Calculated properties

Li3Sc in Pm-3m
functional: DFT-PBE
calculated band gap: 0.00 eV